Zn₃Mg₂O₅ (space group Imm2) was studied in MACE-MPA-0 (machine-learned potential), where its polycrystalline shear modulus in the Voigt-Reuss-Hill approximation equals 43.33 GPa, its Hill Young's modulus EH equals 116.3 GPa, its ν_VRH equals 0.342, its isotropic aggregate VP equals 6.418 km/s, its vt (polycrystal) equals 3.143 km/s and its θD from elastic constants equals 455.4 K.
AgFe₈ (space group I4/mmm) was studied in MACE-MPA-0 (machine-learned potential), where its polycrystalline shear modulus in the Voigt-Reuss-Hill approximation equals 69.30 GPa, its Hill Young's modulus EH equals 182.2 GPa, its elastic tensor component C11 equals 219.8 GPa, its elastic tensor component C12 equals 137.0 GPa, its elastic tensor component C13 equals 138.8 GPa and its elastic tensor component C33 equals 206.3 GPa.
Within EAM (force field), NiCo₃Fe₃ (space group I4mm) is found to have a polycrystalline shear modulus in the Voigt-Reuss-Hill approximation of 47.35 GPa, a Hill Young's modulus EH of 128.2 GPa, an elastic tensor component C11 of 246.6 GPa, an elastic tensor component C12 of 56.39 GPa, an elastic tensor component C13 of 137.6 GPa and an elastic tensor component C33 of 157.2 GPa.
Within PBEsol, Hf2Ni2GaBi (space group P-4m2) (on the lattice of Hf2Pt2GaBi) is found to have a polycrystalline shear modulus in the Voigt-Reuss-Hill approximation of 50.68 GPa, a Hill Young's modulus EH of 121.5 GPa, an elastic tensor component C11 of 136.2 GPa, an elastic tensor component C12 of 32.60 GPa and an elastic tensor component C13 of 31.84 GPa.
Within PBEsol, TlAg₂NaSe₂ (space group P-3m1) is found to have a polycrystalline shear modulus in the Voigt-Reuss-Hill approximation of 15.04 GPa, a Hill Young's modulus EH of 39.82 GPa, an elastic tensor component C11 of 91.34 GPa, an elastic tensor component C12 of 57.15 GPa, an elastic tensor component C13 of 23.44 GPa and an elastic tensor component C33 of 29.28 GPa.
Within MACE-MPA-0 (machine-learned potential), GaCoRuTa (space group P-42m) is found to have a polycrystalline shear modulus in the Voigt-Reuss-Hill approximation of 92.67 GPa, a Hill Young's modulus EH of 247.7 GPa, a maximum zone-centre phonon frequency ω_max of the modelled cell of 270.5 cm^-1, an energy difference ΔE with respect to the F-43m ordered configuration of -1.423 meV/atom, a ν_VRH of 0.337 and an isotropic aggregate VP of 5.565 km/s.
Ni₂Pd₄Ti₂B (space group I4/mmm) was studied in MACE-MPA-0 (machine-learned potential) (remark: doubtful: the cell is unstable against strain in DFT), where its polycrystalline shear modulus in the Voigt-Reuss-Hill approximation equals 36.68 GPa, its Hill Young's modulus EH equals 102.3 GPa, its elastic tensor component C11 equals 230.7 GPa, its elastic tensor component C12 equals 170.7 GPa, its elastic tensor component C13 equals 110.2 GPa and its elastic tensor component C33 equals 220.0 GPa.
Within MACE-MPA-0 (machine-learned potential), InPtTi₆ (space group Pm-3) is found to have a polycrystalline shear modulus in the Voigt-Reuss-Hill approximation of 53.54 GPa, a Hill Young's modulus EH of 143.0 GPa, an elastic tensor component C11 of 211.4 GPa, an elastic tensor component C12 of 111.8 GPa, an elastic tensor component C44 of 56.20 GPa and a ν_VRH of 0.336.
CuInSi2O6 (space group R3) was studied in MACE-MPA-0 (machine-learned potential), where its polycrystalline shear modulus in the Voigt-Reuss-Hill approximation equals 68.49 GPa, its Hill Young's modulus EH equals 180.6 GPa, its elastic tensor component C11 equals 358.9 GPa, its elastic tensor component C12 equals 140.4 GPa, its elastic tensor component C13 equals 83.27 GPa and its elastic tensor component C33 equals 220.3 GPa.
Cu₇Pt₅ (space group Cmmm) (in the unit cell of Ni₅Cu₇) was studied in EAM (force field), where its polycrystalline shear modulus in the Voigt-Reuss-Hill approximation equals 66.54 GPa, its Hill Young's modulus EH equals 183.8 GPa, its ν_VRH equals 0.381, its isotropic aggregate VP equals 4.485 km/s, its vt (polycrystal) equals 1.967 km/s and its θD from elastic constants equals 293.6 K.
Within MACE-MPA-0 (machine-learned potential), CuBaTeO₆ (space group P-31m) is found to have a polycrystalline shear modulus in the Voigt-Reuss-Hill approximation of 13.63 GPa, a Hill Young's modulus EH of 37.45 GPa, a maximum zone-centre phonon frequency ω_max of the modelled cell of 616.4 cm^-1, an energy difference ΔE with respect to the P312 ordered configuration of 198.4 meV/atom, a ν_VRH of 0.374 and an isotropic aggregate VP of 3.733 km/s.
Within MACE-MPA-0 (machine-learned potential), VKCs₂Cl₆ (space group Fm-3m) is found to have a polycrystalline shear modulus in the Voigt-Reuss-Hill approximation of 7.50 GPa, a Hill Young's modulus EH of 19.12 GPa, an elastic tensor component C11 of 31.26 GPa, an elastic tensor component C12 of 5.65 GPa, an elastic tensor component C44 of 5.16 GPa and a ν_VRH of 0.275.